Calculated properties

β-Si₃N₄(0001) surface with 6.0 NH₂/nm² and 6.0 NH/nm², reaction N-H* + SiHCl3 → N-SiHCl2* + HCl (first ligand exchange), surface cell area 1.50 nm²
functional: RPBE//r²SCAN+rVV10
remark: r2SCAN+rVV10 missed its lab check on barriers; a lower path may exist
activation barrier (from the adsorbed state): 0.35 eV
overall barrier (largest rise from any state to a later one, desorption included): 0.75 eV

glassy La₂Si₂O₇, reaction Si-O + H2 → Si-H + H-O of one molecule with one Si-O bond, at the bond giving the lowest saddle point located
functional: rev-vdW-DF2 on r²SCAN+rVV10 geometries
remark: barely checked against measurements; a learned potential made the glass; probably about 0.2 eV too low, to judge by coupled cluster on molecules; the search is unsure in glasses with a metal; the attacked bond doesn't fully break
activation barrier (from the molecule's lowest state beside the bond): 1.33 eV

Si(110), with one H on each top Si atom, etch step (*Si)(*SiH)2SiH + NF2(g) → (*Si)(*SiH)2Si• + NHF2(g) (NF2• taking H), 1.25 nm² cell
functional: RPBE//r²SCAN+rVV10
remark: r2SCAN+rVV10 missed its lab check on barriers; semilocal DFT tends to lower or remove radicals' barriers
activation barrier (from the adsorbed state): 0.40 eV
transition-state energy (relative to the separated reactants): 0.48 eV
reverse barrier (from the adsorbed products): 0.30 eV
overall barrier (largest rise from any state to a later one, desorption included): 0.48 eV

otherwise H-covered Ge(110), reaction CH3* + H* → CH4(g) (recombinative desorption) at two top atoms that face each other across a trough (Ge-CH3 and Sn-H), 1.36 nm² cell
functional: RPBE//r²SCAN+rVV10
remark: r2SCAN+rVV10 missed its lab check on barriers
activation barrier (from the start of the path): 1.88 eV
reverse barrier (from the adsorbed products): 1.64 eV

dimerized Ge(100)-(2×1) with one terminal Ge-H bond per dimer atom, etch step (*Ge)GeBr3 → *GeBr + GeBr2(g) (GeBr2 leaving; once the site has reacted with 2 HBr), 1.28 nm² supercell
functional: HSE06-D3(BJ)//r²SCAN+rVV10 with a ωB97M-V cluster correction
remark: r2SCAN+rVV10 missed its lab check on barriers; the products lie above the transition state; the saddle covers only part of the step
activation barrier: 0.72 eV
overall barrier (largest rise from any state to a later one, desorption included): 1.08 eV

bare InP(110) surface, etch step *PH2 + *PH → *P + PH3(g) (PH3 forming from PH2 and a neighbouring PH; once the site has reacted with 3 HCl), surface unit cell of 1.47 nm²
functional: ωB97M-V//r²SCAN+rVV10
remark: not checked against measurements; a higher saddle may lie on the way; the initial surface may have a lower form; the reference surface relaxed to a lower form; the saddle covers only a later part of the step
activation barrier (from the start of the path): 0.84 eV

α-cristobalite SiO₂(101) surface with 4.9 single silanol groups/nm², reaction O-AlCl2* + H2 → O-AlHCl* + HCl (co-reactant's ligand exchange; following O-H* + AlCl3 → O-AlCl2* + HCl; the grafted Al is bonded to one O and one OH of the surface), 1.63 nm² surface cell
functional: rev-vdW-DF2//r²SCAN+rVV10
remark: r2SCAN+rVV10 missed its lab check on barriers
activation barrier (from the adsorbed state): 1.77 eV
transition-state energy (relative to the separated reactants): 1.68 eV
reverse barrier (from the adsorbed products): 0.50 eV

glassy CaMgSi₂O₆, reaction Ca-O + NH3 → Ca-NH2 + H-O of one molecule with one Ca-O bond, at the bond giving the lowest saddle point located
functional: r²SCAN+rVV10
remark: barely checked against measurements; a learned potential made the glass; probably about 0.2 eV too low, to judge by coupled cluster on molecules; the search is unsure in glasses with a metal; the attacked bond doesn't fully break; includes the molecule's move from another atom, where it may react more easily
activation barrier (from the molecule's lowest state beside the bond): 1.09 eV

NH₂/OH/NH-terminated a-Si₂N₂O (1.7, 3.4 and 3.4 groups/nm², respectively), etch step (*N)(*O)2SiF + H2O(g) → (*O)2SiF(OH) + *NH (H2O breaking the Si-N back bond), initial d(Si–F) = 1.59 Å, d(Si–O) = 1.62 and 1.62 Å, d(Si–N) = 1.70 Å at the reacting Si, cleaved bond 1.70 Å, cell area 1.18 nm²
functional: RPBE//r²SCAN+rVV10
remark: r2SCAN+rVV10 missed its lab check on barriers; a lower path may exist; its edge-sharing tetrahedra may be unusually reactive; one patch of a glass that a learned potential made; one site of one small amorphous model; the path runs on past a lower adduct; the surface is metastable, as it has a lower form
activation barrier (from the adsorbed state): 1.72 eV
transition-state energy (relative to the separated reactants): 1.28 eV
reverse barrier (from an intermediate): 1.18 eV

amorphous InGaZnO4, reaction Ga-O + NH3 → Ga-NH2 + H-O of one molecule with one Ga-O bond, at one 1.91 Å bond picked for a low transition state, with the attacked Ga bonded to 5 O, and the leaving O to 2 Ga and 1 In at angles of 104° and 105° to the bond
functional: PBE0-D3(BJ) on r²SCAN+rVV10 geometries
remark: barely checked against measurements; a learned potential made the glass; other bonds change too; probably about 0.2 eV too low, to judge by coupled cluster on molecules; the search is unsure in glasses with a metal; includes the molecule's move from another atom, where it may react more easily
activation barrier (from the molecule's lowest state beside the bond): 1.10 eV

glassy TeO₂, reaction Te-O + NH3 → Te-NH2 + H-O of one molecule with one Te-O bond, one site picked for a low-lying product, d(Te–O) = 2.12 Å, ∠Te–O–Te = 141°, attacked Te bound to 4 O, leaving O to 2 Te
functional: r²SCAN+rVV10
remark: barely checked against measurements; a learned potential made the glass; other bonds change too; probably about 0.2 eV too low, to judge by coupled cluster on molecules; the highest of 2 saddles
activation barrier (from the molecule's lowest state beside the bond): 0.05 eV

bare Cu(111) facet, reaction Me* + H* → CH4 (ligand's removal by adsorbed hydrogen; following CH4 → Me* + H*), surface cell area 0.88 nm²
functional: r²SCAN+rVV10
remark: not checked against measurements
activation barrier: 0.98 eV
reverse barrier (from the adsorbed products): 1.46 eV

diamond(100)-(2×1), with one F on each dimer atom, etch step (*C)2(*CF)CF + HF(g) → (*C)(*CF)CF2 + *CH (HF breaking the C-C back bond), 1.01 nm² supercell
functional: HSE06-D3(BJ)//r²SCAN+rVV10 with a CCSD(T) cluster correction
remark: r2SCAN+rVV10 missed its lab check on barriers
activation barrier (from the adsorbed state): 7.56 eV
transition-state energy (relative to the separated reactants): 7.50 eV
reverse barrier: 2.55 eV
overall barrier (largest rise from any state to a later one): 7.56 eV

unpassivated clean GaAs(110) surface, reaction AsH2C(CH3)3(g) → AsHC(CH3)3* + H* (dissociative adsorption; AsHC(CH3)3 goes to the Ga atom and H to the As atom) at two top atoms that face each other across a trough (bare Ga and bare As), surface cell area 1.35 nm²
functional: rev-vdW-DF2//r²SCAN+rVV10
remark: r2SCAN+rVV10 missed its lab check on barriers
activation barrier (from the adsorbed state): 0.53 eV
transition-state energy (relative to the separated reactants): -0.28 eV
reverse barrier: 0.11 eV

clean GaN(0001) with N adatoms, strained by −1.5% in its plane, reaction 2 N (adatoms) → N2(g) (desorption of a group V dimer) at two adatoms in neighbouring hollows (bare N and bare N), not counting the cost of moving one adatom there from the 2×2 pattern, 1.02 nm² cell
functional: rev-vdW-DF2//r²SCAN+rVV10
remark: not checked against measurements; a spin crossing wasn't calculated; a structure isn't fully relaxed; its electronic state is in doubt; the forward barrier counts from a state in which a bond has already changed; the path was followed in a higher electronic state
activation barrier (from an intermediate): 2.74 eV

LaF3(0001), ligand transfer F* + BF2Cl → Cl* + BF3, which hands Cl to a top La atom (originally bonded to 9 F), 1.33 nm² cell
functional: HSE06-D3(BJ)//r²SCAN+rVV10
remark: r2SCAN+rVV10 missed its lab check on barriers; a higher saddle may lie on the way; a lower path may exist
activation barrier (from the adsorbed state): 0.28 eV
transition-state energy (relative to the separated reactants): -1.07 eV
reverse barrier (from the adsorbed products): 0.21 eV